Calculated properties

| Crystal | Symmetry | Theory | Electron effective mass [m_e] |
|---|---|---|---|
| monoclinic CaNb$_{2}$S$_{6}$ | #12 | MS-B86bl | 1.07 |
| tetragonal Zn$_{5}$In$_{2}$S$_{8}$ | #119 | TM | 0.18 |